First-principles data

- aqueous oxidation of the Si-Ge bond of Si(OH)-Ge at a corner of a ten-atom cage cut from silicon and capped with H, as on a (111) face, with Si elsewhere (a cluster model of SiGe) by H2O2, 3 extra explicit H2O, [etchant] = 1 M, multistep oxidation pathway: PBE0-D3(BJ)/SMD//B3LYP-D4 (remark: this method missed its lab check) complexation free energy at 25 °C (reactant complex minus separated reactants) 15.0 kJ/mol, free-energy difference at 25 °C (first intermediate, an adduct, minus separated reactants) 73.6 kJ/mol, free energy of the hydrogen-transfer transition state TS2 with respect to the isolated reactants at 25 °C 76.6 kJ/mol, ΔG(separated reactants → adduct Int2) at 25 °C 72.3 kJ/mol, Gibbs energy of the third transition state relative to the separated reactants (Ge-O forms, Si-Ge breaks, O-O breaks and 3 H transfers, 25 °C) 83.1 kJ/mol, G_rel of the product complex (25 °C, reference: infinitely separated reactants) -397.1 kJ/mol
- breaking of the Si-O bond in SiF3-OH with H2PO4⁻ as the aqueous etching species, 3 additional explicit H₂O, etchant at 1 mol L⁻¹, associative reaction path: PBE0-D3(BJ)/SMD//B3LYP-D4 (remark: this method missed its lab check) complexation free energy at 25 °C (reactant complex minus separated reactants) -1.6 kJ/mol, ΔG_TS1 relative to the sum of the isolated reactants (Si–O bond making, T = 25 °C) 9.7 kJ/mol, free-energy difference at 25 °C (first intermediate, an adduct, minus separated reactants) -17.1 kJ/mol, ΔG(separated reactants → adduct Int2) at 25 °C 7.2 kJ/mol, G_rel of the 3rd TS (Si-O bond-breaking step, T = 25 °C, zero at isolated reactants) 25.5 kJ/mol, G_rel of the product complex (25 °C, reference: infinitely separated reactants) 17.0 kJ/mol
- the aqueous cleavage of the Si-N bond of Si(OPO(OH)2)(OH)2-NHSiH3 (a cluster model of nitride in phosphoric acid) by HF with H3PO4, 3 further explicit waters, etchant at 1 mol/L, its parts already together, associative path: LC-ωPBE-D3(BJ)/SMD//B3LYP-D4 (remark: this method missed its lab check) complexation free energy at 25 °C (reactant complex minus separated reactants) -5.6 kJ/mol, ΔG_TS1 relative to the sum of the isolated reactants (Si–O bond making, T = 25 °C) 15.9 kJ/mol, free-energy difference at 25 °C (first intermediate, an adduct, minus separated reactants) -21.1 kJ/mol, ΔG(TS2, Si–F formation + H transfer) vs. separated reactants at 25 °C 10.4 kJ/mol, ΔG(separated reactants → adduct Int2) at 25 °C -50.3 kJ/mol, G_rel of the 3rd TS (Si-O bond-breaking step, T = 25 °C, zero at isolated reactants) 3.2 kJ/mol
- aqueous oxidation of the Si-Sb bond of SiF3-SbH2 (a cluster model of antimony-doped silicon) by HO2⁻, 3 extra explicit H2O, [etchant] = 1 M, multistep oxidation pathway: LC-ωPBE-D3(BJ)/SMD//B3LYP-D4 (remark: this method missed its lab check) complexation free energy at 25 °C (reactant complex minus separated reactants) 19.1 kJ/mol, relative Gibbs energy of the intermediate adduct (25 °C, separated reactants taken as zero) -47.3 kJ/mol, TS2 free energy at 25 °C referenced to infinitely separated reactants (Sb-O bond making, Si-Sb and O-O bond breaking, H transfer) -9.8 kJ/mol, G_rel of the product complex (25 °C, reference: infinitely separated reactants) -481.4 kJ/mol
- oxidation of the Si-Si bond of cluster-model silicon, SiH3-SiH3, by the HO2⁻ ion in water, 6 extra explicit H2O, [etchant] = 1 M, multistep oxidation pathway: ωB97M-V/SMD//B3LYP-D4 (remark: this method missed its lab check) complexation free energy at 25 °C (reactant complex minus separated reactants) 18.8 kJ/mol, ΔG_TS1 relative to the sum of the isolated reactants (Si–O bond making, T = 25 °C) 33.8 kJ/mol, Gibbs free energy of the intermediate (bond intact) relative to the separated reactants at 25 °C 24.6 kJ/mol, Gibbs free energy change from the free reactants to the second transition state (Si–O bond forms as the Si–Si and O–O bonds break) at 25 °C 63.7 kJ/mol, G_rel of the product complex (25 °C, reference: infinitely separated reactants) -499.9 kJ/mol
- H3O⁺-mediated Al–O bond hydrolysis in AlCl2(H2O)–OAl(OH)2(H2O) (Al2O3 cluster model) in aqueous solution, hydrolytic pathway, 1 M etchant, 3 added explicit waters: r2SCAN-D4/SMD//B3LYP-D4 (remark: this method missed its lab check; includes the metal's uptake of water; the metal may hold too few waters; forms with a further bridge, which can be much lower, were left out) complexation free energy at 25 °C (reactant complex minus separated reactants) -48.7 kJ/mol, free energy change from the separate reactants to the Al-O bond-breaking transition state at 25 °C -17.0 kJ/mol, G_rel of the product complex (25 °C, reference: infinitely separated reactants) -27.3 kJ/mol
- Si-O bond breaking by HF(aq) plus H3O⁺(aq) in SiO2 modeled as a Si(OH)3-OSi(OH)2F cluster, 3 additional explicit water molecules, 1 M preassociated etchant, associative pathway: PBE0-D3(BJ)/SMD//B3LYP-D4 (remark: this method missed its lab check) complexation free energy at 25 °C (reactant complex minus separated reactants) 20.5 kJ/mol, Gibbs activation energy ΔG‡ of TS1 measured from the separate reactants (2 H transfers with formation of the Si-F bond, 25 °C) 60.0 kJ/mol, free-energy difference at 25 °C (first intermediate, an adduct, minus separated reactants) 29.2 kJ/mol, ΔG(separated reactants → adduct Int2) at 25 °C 51.1 kJ/mol, G_rel of the product complex (25 °C, reference: infinitely separated reactants) 13.9 kJ/mol
- Ge–O bond hydrolysis of Ge(OH)3-OH in water, associative pathway in pure water, 3 extra explicit H2O: LC-ωPBE-D3(BJ)/SMD//B3LYP-D4 (remark: this method missed its lab check) complexation free energy at 25 °C (reactant complex minus separated reactants) 16.8 kJ/mol, ΔG_TS1 relative to the sum of the isolated reactants (Ge–O bond making, T = 25 °C) 38.8 kJ/mol, free-energy difference at 25 °C (first intermediate, an adduct, minus separated reactants) 37.0 kJ/mol, ΔG(separated reactants → adduct Int2) at 25 °C 63.9 kJ/mol, Gibbs free energy of the third intermediate (adduct) relative to the separated reactants at 25 °C 37.5 kJ/mol, G_rel of the product complex (25 °C, reference: infinitely separated reactants) 15.4 kJ/mol
- H3O⁺-mediated Zr–O bond hydrolysis in Zr(OH)3–OZr(OH)3 (ZrO2 cluster model) in aqueous solution, hydrolytic pathway, 1 M etchant, 3 added explicit waters: r2SCAN-D4/SMD//B3LYP-D4 (remark: this method missed its lab check; includes the metal's uptake of water; the metal may hold too few waters; forms with a further bridge, which can be much lower, were left out) complexation free energy at 25 °C (reactant complex minus separated reactants) -95.9 kJ/mol, free energy change from the separate reactants to the Zr-O bond-breaking transition state at 25 °C -50.3 kJ/mol
- oxidation of the Ge-H bond in the SiGe cluster model Ge(GeH3)(SiH3)2-H by aqueous peracetic acid, single-step oxidation in 1 M etchant, 3 extra water molecules treated explicitly: PBE0-D3(BJ)/SMD//B3LYP-D4 (remark: this method missed its lab check) complexation free energy at 25 °C (reactant complex minus separated reactants) 19.3 kJ/mol, ΔGTS vs. isolated reactants (Ge–O + H–O formation, Ge–H + O–O scission, T = 25 °C) 90.7 kJ/mol, G_rel of the product complex (25 °C, reference: infinitely separated reactants) -331.4 kJ/mol
- aqueous cleavage of the Si-H bond of SiH-H on an edge of a ten-atom cage cut from silicon and capped with H, as on a (100) face (a cluster model of silicon) by OH⁻ with N(CH3)4⁺, 3 additional explicit water molecules, 1 M preassociated etchant, associative pathway: PBE0-D3(BJ)/SMD//B3LYP-D4 (remark: this method missed its lab check) complexation free energy at 25 °C (reactant complex minus separated reactants) 24.7 kJ/mol, ΔG_TS1 relative to the sum of the isolated reactants (Si–O bond making, T = 25 °C) 50.1 kJ/mol, free-energy difference at 25 °C (first intermediate, an adduct, minus separated reactants) 17.0 kJ/mol, Gibbs free energy of TS2 (Si–H bond cleavage) relative to the separated reactants at 25 °C 53.7 kJ/mol, G(INT2) − G(separated reactants) at 25 °C (bond broken, new group on the center) 41.3 kJ/mol, G_rel of the product complex (25 °C, reference: infinitely separated reactants) -52.3 kJ/mol
- GeH(SiH3)2-H cluster modelling SiGe, with its Ge-H bond oxidized by CH3C(O)OOH + HF in aqueous solution, 3 additional explicit water molecules, 1 M preassociated etchant, single-step oxidation: ωB97M-V/SMD//B3LYP-D4 (remark: this method missed its lab check) complexation free energy at 25 °C (reactant complex minus separated reactants) 26.5 kJ/mol, G_rel of the product complex (25 °C, reference: infinitely separated reactants) -335.9 kJ/mol
- aqueous cleavage of the Si-C bond of Si(OH)2-CH2 in the ring Si(OH)2CH2(SiH2CH2) (a cluster model of SiC or SiCO) by OH⁻, 3 additional explicit H₂O, etchant at 1 mol L⁻¹, associative reaction path: ωB97M-V/SMD//B3LYP-D4 (remark: this method missed its lab check) complexation free energy at 25 °C (reactant complex minus separated reactants) -1.7 kJ/mol, ΔG_TS1 relative to the sum of the isolated reactants (Si–O bond making, T = 25 °C) 45.0 kJ/mol, relative Gibbs energy of the intermediate adduct (25 °C, separated reactants taken as zero) 26.4 kJ/mol, ΔG‡(TS2) with respect to the separated reactants for Si–C scission with H transfer at 25 °C 40.7 kJ/mol, G_rel of the product complex (25 °C, reference: infinitely separated reactants) -166.4 kJ/mol
- the aqueous cleavage of the Si-Si bond of SiF3-SiH2OH (a cluster model of silicon) by HF, 3 further explicit waters, etchant at 1 mol/L, associative path: ωB97M-V/SMD//B3LYP-D4 (remark: this method missed its lab check) complexation free energy at 25 °C (reactant complex minus separated reactants) 23.3 kJ/mol, Gibbs energy of the first transition state relative to the separated reactants (Si-F forms, Si-O forms and H transfer, 25 °C) 50.5 kJ/mol, relative Gibbs energy of the intermediate adduct (25 °C, separated reactants taken as zero) 29.1 kJ/mol, Gibbs free energy of TS2 (Si–Si cleavage with 3 H transfers) relative to the separated reactants at 25 °C 80.5 kJ/mol, G_rel of the product complex (25 °C, reference: infinitely separated reactants) -122.5 kJ/mol
- H3PO4 attack on an AlCl2(H2O)-NHAl(OH)2(H2O) cluster representing AlN with Al–N bond rupture in aqueous medium, 1 M etchant, 3 more waters treated explicitly, bond from the metal to the incoming group forms first: LC-ωPBE-D3(BJ)/SMD//B3LYP-D4 (remark: this method missed its lab check; includes the metal's uptake of water; the metal may hold too few waters; forms with a further bridge, which can be much lower, were left out) complexation free energy at 25 °C (reactant complex minus separated reactants) -28.0 kJ/mol, ΔG_TS1 relative to the sum of the isolated reactants (Al–O bond making, T = 25 °C) -8.5 kJ/mol, Gibbs energy with respect to the infinitely separated reactants of the intermediate with the bond intact and a new group other than water coordinated to the metal at 25 °C -49.0 kJ/mol, Gibbs free energy of TS2 (Al–N bond cleavage) relative to the separated reactants at 25 °C 10.9 kJ/mol, G_rel of the product complex (25 °C, reference: infinitely separated reactants) -110.4 kJ/mol
- breaking of the In-O bond by aqueous F⁻ in indium silicate modeled as the cluster In(OH)2(H2O)-OSi(OH)3, 1 M etchant, 3 more waters treated explicitly, bond from the metal to the incoming group forms first: ωB97M-V/C-PCM//B3LYP-D4 (remark: this method missed its lab check; includes the metal's uptake of water; the metal may hold too few waters; forms with a further bridge, which can be much lower, were left out) complexation free energy at 25 °C (reactant complex minus separated reactants) -41.7 kJ/mol, ΔG_TS1 relative to the sum of the isolated reactants (In–F bond making, T = 25 °C) -24.3 kJ/mol, ΔG(separated reactants → TS2) at 25 °C with 2 H transfers in TS2 -33.8 kJ/mol, G_rel of the 3rd TS (In-O bond-breaking step, T = 25 °C, zero at isolated reactants) -32.1 kJ/mol
- attack of HF2⁻ on Si(OH)3-CH2Si(OH)3 (a cluster representing SiC or SiCO) with Si–C cleavage in water, 3 additional explicit H₂O, etchant at 1 mol L⁻¹, associative reaction path: ωB97M-V/SMD//B3LYP-D4 (remark: this method missed its lab check) complexation free energy at 25 °C (reactant complex minus separated reactants) 5.5 kJ/mol, ΔG_TS1 relative to the sum of the isolated reactants (Si–F bond making, T = 25 °C) 54.4 kJ/mol, relative Gibbs energy of the intermediate adduct (25 °C, separated reactants taken as zero) 28.4 kJ/mol, ΔG‡(TS2) with respect to the separated reactants for Si–C scission with H transfer at 25 °C 137.8 kJ/mol, G_rel of the product complex (25 °C, reference: infinitely separated reactants) -91.4 kJ/mol
- aqueous-phase scission of the gallium–nitrogen bond in GaCl2(H2O)-NHGa(OH)2(H2O) (a molecular model for GaN) by the F⁻ ion, 1 M etchant, 3 more waters treated explicitly, bond from the metal to the incoming group forms first: ωB97M-V/SMD//B3LYP-D4 (remark: this method missed its lab check; includes the metal's uptake of water; the metal may hold too few waters; forms with a further bridge, which can be much lower, were left out) complexation free energy at 25 °C (reactant complex minus separated reactants) 3.5 kJ/mol, Gibbs activation energy ΔG‡ of TS1 measured from the separate reactants (2 H transfers with formation of the Ga-F bond, 25 °C) 21.3 kJ/mol, Gibbs energy with respect to the infinitely separated reactants of the intermediate with the bond intact and a new group other than water coordinated to the metal at 25 °C -9.1 kJ/mol, Gibbs free energy of TS2 (Ga–N bond cleavage) relative to the separated reactants at 25 °C 45.5 kJ/mol, G_rel of the product complex (25 °C, reference: infinitely separated reactants) -33.1 kJ/mol
- cleavage of the Sn–O bond by aqueous HF2⁻ in the Sn(OH)-OSnOH cluster model of SnO, 1 M etchant, 3 more waters treated explicitly, bond from the metal to the incoming group forms first: r2SCAN-D4/SMD//B3LYP-D4 (remark: this method missed its lab check; includes the metal's uptake of water; the metal may hold too few waters; forms with a further bridge, which can be much lower, were left out) complexation free energy at 25 °C (reactant complex minus separated reactants) -83.4 kJ/mol, Gibbs free energy difference ΔG at 25 °C of transition state 1 (Sn-F formation accompanied by H transfer) with respect to the sum of the isolated reactants -79.0 kJ/mol, free energy of intermediate 1 (bond not yet cleaved, new ligand other than water bound to the metal) at 25 °C with respect to the separated reactants -104.0 kJ/mol, ΔG‡_TS2 vs. infinitely separated reactants, Sn-F formation with Sn-O scission, 25 °C -87.5 kJ/mol, Gibbs energy of the 2nd intermediate with respect to the infinitely separated reactants at 25 °C (bond retained, new group other than water coordinated to the metal) -122.0 kJ/mol, G_rel of the product complex (25 °C, reference: infinitely separated reactants) -107.3 kJ/mol
- the aqueous cleavage of the Si-Cl bond of Si(SiH3)3-Cl (a cluster model of silicon after a halogen's etch) by acid hydrolysis with H3O⁺, 2 further explicit waters, etchant at 1 mol/L, associative path: r2SCAN-D4/SMD//B3LYP-D4 (remark: this method missed its lab check; probably too high, as the hydronium must stay beside the bond) complexation free energy at 25 °C (reactant complex minus separated reactants) 35.0 kJ/mol, relative Gibbs energy of the intermediate adduct (25 °C, separated reactants taken as zero) 77.0 kJ/mol, G_rel of the product complex (25 °C, reference: infinitely separated reactants) 68.2 kJ/mol
- Si–N bond cleavage by aqueous H2PO4⁻ in the silicon nitride cluster model Si(NHSiH3)(OH)2-NHSiH3, 3 additional explicit H₂O, etchant at 1 mol L⁻¹, associative reaction path: ωB97M-V/SMD//B3LYP-D4 (remark: this method missed its lab check) complexation free energy at 25 °C (reactant complex minus separated reactants) 10.0 kJ/mol, ΔG_TS1 relative to the sum of the isolated reactants (Si–O bond making, T = 25 °C) 55.9 kJ/mol, relative Gibbs energy of the intermediate adduct (25 °C, separated reactants taken as zero) -1.7 kJ/mol, Gibbs free energy of TS2 (Si–N bond cleavage) relative to the separated reactants at 25 °C 2.1 kJ/mol, G_rel of the product complex (25 °C, reference: infinitely separated reactants) -29.8 kJ/mol
- cleavage of the Si–O bond by aqueous HF2⁻ in the SiF3-OSi(OH)3 cluster model of SiO2, 2 additional explicit H₂O, etchant at 1 mol L⁻¹, associative reaction path: LC-ωPBE-D3(BJ)/SMD//B3LYP-D4 (remark: this method missed its lab check) complexation free energy at 25 °C (reactant complex minus separated reactants) 2.1 kJ/mol, free-energy difference at 25 °C (first intermediate, an adduct, minus separated reactants) -27.7 kJ/mol, ΔG(TS2, Si–F formation + H transfer) vs. separated reactants at 25 °C 3.9 kJ/mol, ΔG(separated reactants → adduct Int2) at 25 °C -18.1 kJ/mol, Gibbs free energy of the third intermediate (adduct) relative to the separated reactants at 25 °C -36.4 kJ/mol, ΔG_TS4 relative to the sum of the isolated reactants (Si-O scission, T = 25 °C) -16.0 kJ/mol
- aqueous cleavage of the Si-O bond of SiF3-OAl(OH)3⁻ (a cluster model of a silicate of Al) by water, associative pathway in pure water, 3 extra explicit H2O: ωB97M-V/SMD//B3LYP-D4 (remark: this method missed its lab check; includes the metal's uptake of water; the metal may hold too few waters; forms with a further bridge, which can be much lower, were left out) complexation free energy at 25 °C (reactant complex minus separated reactants) 6.9 kJ/mol, ΔG_TS1 relative to the sum of the isolated reactants (Si–O bond making, T = 25 °C) 20.9 kJ/mol, free-energy difference at 25 °C (first intermediate, an adduct, minus separated reactants) 14.3 kJ/mol, free energy of the hydrogen-transfer transition state TS2 with respect to the isolated reactants at 25 °C 31.7 kJ/mol, ΔG(separated reactants → adduct Int2) at 25 °C 7.2 kJ/mol, G_rel of the 3rd TS (H transfer, T = 25 °C, zero at separated reactants) 18.7 kJ/mol
- HCl attack on an Al(OH)F(H2O)-NHAl(OH)2(H2O) cluster representing AlN with Al–N bond rupture in aqueous medium, 3 additional explicit water molecules, 1 M preassociated etchant, incoming ligand binds to the metal first: ωB97M-V/C-PCM//B3LYP-D4 (remark: this method missed its lab check; includes the metal's uptake of water; the metal may hold too few waters; forms with a further bridge, which can be much lower, were left out) complexation free energy at 25 °C (reactant complex minus separated reactants) -80.8 kJ/mol, ΔG_TS1 relative to the sum of the isolated reactants (Al–Cl bond making, T = 25 °C) -25.7 kJ/mol, Gibbs energy with respect to the infinitely separated reactants of the intermediate with the bond intact and a new group other than water coordinated to the metal at 25 °C -58.2 kJ/mol, free energy of the second transition state (Al–N bond breaking and hydrogen transfer) with respect to the isolated reactants at 25 °C 11.5 kJ/mol, G_rel of the product complex (25 °C, reference: infinitely separated reactants) -91.6 kJ/mol
- the aqueous cleavage of the Si-O bond of Si(CH3)(OH)2-OSiH3 (a cluster model of a low-k organosilicate) by F⁻, no further explicit waters, etchant at 1 mol/L, associative path: LC-ωPBE-D3(BJ)/SMD//B3LYP-D4 (remark: this method missed its lab check; with so few waters the separated reactants lie too high, so the etchant seems too reactive) complexation free energy at 25 °C (reactant complex minus separated reactants) -34.7 kJ/mol, ΔG_TS1 relative to the sum of the isolated reactants (Si–F bond making, T = 25 °C) -1.1 kJ/mol, relative Gibbs energy of the intermediate adduct (25 °C, separated reactants taken as zero) -22.1 kJ/mol, Gibbs free energy of TS2 (Si–O bond cleavage) relative to the separated reactants at 25 °C 7.8 kJ/mol, G_rel of the product complex (25 °C, reference: infinitely separated reactants) -22.0 kJ/mol
- Si(OSiH3)(OH)2-CH3 + H2SO5 reaction in water (Si–C bond oxidation, low-k OSG cluster model), 3 additional explicit water molecules, 1 M preassociated etchant, stepwise oxidation: PBE0-D3(BJ)/SMD//B3LYP-D4 (remark: this method missed its lab check) complexation free energy at 25 °C (reactant complex minus separated reactants) 6.2 kJ/mol, Gibbs free energy difference ΔG at 25 °C of transition state 1 (Si-O formation accompanied by H transfer) with respect to the sum of the isolated reactants 73.4 kJ/mol, relative Gibbs energy of the intermediate adduct (25 °C, separated reactants taken as zero) 76.1 kJ/mol, Gibbs energy of the second transition state relative to the separated reactants (C-O forms, Si-C breaks, O-O breaks and 2 H transfers, 25 °C) 132.4 kJ/mol, G_rel of the product complex (25 °C, reference: infinitely separated reactants) -332.4 kJ/mol
- the aqueous cleavage of the Ge-O bond of Ge(OH)3-OGe(OH)3 (a cluster model of GeO2) by H3PO4, no further explicit waters, etchant at 1 mol/L, associative path: LC-ωPBE-D3(BJ)/SMD//B3LYP-D4 (remark: this method missed its lab check) complexation free energy at 25 °C (reactant complex minus separated reactants) -10.6 kJ/mol, Gibbs free energy difference ΔG at 25 °C of transition state 1 (Ge-O formation accompanied by H transfer) with respect to the sum of the isolated reactants 25.6 kJ/mol, relative Gibbs energy of the intermediate adduct (25 °C, separated reactants taken as zero) 22.2 kJ/mol, Gibbs free energy of TS2 (Ge–O bond cleavage) relative to the separated reactants at 25 °C 23.1 kJ/mol, G_rel of the product complex (25 °C, reference: infinitely separated reactants) 0.7 kJ/mol
- TaO(OH)2–OTaO(OH)2 + H2O (aqueous Ta–O cleavage, Ta2O5 cluster model), 6 extra explicit H2O, pure water, hydrolysis reaction: r2SCAN-D4/SMD//B3LYP-D4 (remark: this method missed its lab check; includes the metal's uptake of water; the metal may hold too few waters; forms with a further bridge, which can be much lower, were left out) complexation free energy at 25 °C (reactant complex minus separated reactants) -114.4 kJ/mol, free energy change from the separate reactants to the Ta-O bond-breaking transition state at 25 °C -48.1 kJ/mol, G_rel of the product complex (25 °C, reference: infinitely separated reactants) -78.1 kJ/mol
- hydrolysis of the Ge-Ge bond in GeH2(GeH3)-GeH3 (a cluster model of germanium) in aqueous solution, direct pathway with no adduct intermediate, in pure water, 2 extra water molecules treated explicitly: r2SCAN-D4/SMD//B3LYP-D4 (remark: this method missed its lab check) complexation free energy at 25 °C (reactant complex minus separated reactants) 22.2 kJ/mol, G(TS1) − G(separated reactants) for Ge–O formation, Ge–Ge cleavage and H transfer at 25 °C 168.1 kJ/mol, ΔG(separated reactants → intermediate) at 25 °C, with the bond cleaved and a new substituent on the central atom 157.8 kJ/mol, G_rel of the product complex (25 °C, reference: infinitely separated reactants) 43.2 kJ/mol
- HF attack on a ScF2(H2O)-OSc(OH)2(H2O) cluster representing Sc2O3 with Sc–O bond rupture in aqueous medium, 1 M etchant, 3 more waters treated explicitly, bond from the metal to the incoming group forms first: ωB97M-V/C-PCM//B3LYP-D4 (remark: this method missed its lab check; includes the metal's uptake of water; the metal may hold too few waters; forms with a further bridge, which can be much lower, were left out) complexation free energy at 25 °C (reactant complex minus separated reactants) -120.7 kJ/mol, ΔG_TS1 relative to the sum of the isolated reactants (Sc–F bond making, T = 25 °C) -105.3 kJ/mol, Gibbs energy with respect to the infinitely separated reactants of the intermediate with the bond intact and a new group other than water coordinated to the metal at 25 °C -168.9 kJ/mol, Gibbs free energy of TS2 (Sc–O bond cleavage) relative to the separated reactants at 25 °C -119.6 kJ/mol, G_rel of the product complex (25 °C, reference: infinitely separated reactants) -139.9 kJ/mol
- reaction of the SiO2 model cluster Si(OH)F2-OSi(OH)3 with OH⁻ and N(CH3)4⁺ in water that breaks the Si–O bond, 3 additional explicit water molecules, 1 M preassociated etchant, associative pathway: LC-ωPBE-D3(BJ)/SMD//B3LYP-D4 (remark: this method missed its lab check) complexation free energy at 25 °C (reactant complex minus separated reactants) -58.6 kJ/mol, free-energy difference at 25 °C (first intermediate, an adduct, minus separated reactants) -15.2 kJ/mol, ΔG(separated reactants → TS2) at 25 °C with 2 H transfers in TS2 -18.8 kJ/mol, ΔG(separated reactants → adduct Int2) at 25 °C -84.0 kJ/mol, G_rel of the 3rd TS (Si-O bond-breaking step, T = 25 °C, zero at isolated reactants) -8.3 kJ/mol, G_rel of the product complex (25 °C, reference: infinitely separated reactants) -36.9 kJ/mol
- cleavage of the Ti–O bond by aqueous OH⁻ in the Ti(OH)3-OTi(OH)3 cluster model of TiO2, hydrolytic pathway, 1 M etchant, 6 added explicit waters: PBE0-D3(BJ)/SMD//B3LYP-D4 (remark: this method missed its lab check; includes the metal's uptake of water; the metal may hold too few waters; forms with a further bridge, which can be much lower, were left out) complexation free energy at 25 °C (reactant complex minus separated reactants) -54.0 kJ/mol, free energy change from the separate reactants to the Ti-O bond-breaking transition state at 25 °C -9.9 kJ/mol, G_rel of the product complex (25 °C, reference: infinitely separated reactants) -27.3 kJ/mol